Computed values

Within WC, ZnSnCl6 (R-3) (remark: doubtful: it includes the strain energy of another functional's geometry) is found to have an energy of formation of -0.96 eV per atom.